Within rev-vdW-DF2, GePt2Sr [R-3m] is found to have a density of states within about 0.4 eV of the Fermi level of 0.438 states/eV per atom.